First-principles data

r2SCAN meta-GGA run on perite (PbBiO2Cl) finished: ion-clamped dielectric constant = 5.21, wavenumber of the softest optical phonon = 68 cm^-1, maximum phonon frequency ω_max at Γ (with NAC) = 561 cm^-1